| Compound | Theory | Remark | E_form [eV] |
|---|---|---|---|
| defect complex of a threefold-coordinated vacancy with adjacent tin and strontium impurities in HfO2 at Δμ(O) = −3 eV | VASP (PBEsol, Makov-Payne) | Fermi level 2 eV below the conduction edge | 2.22 |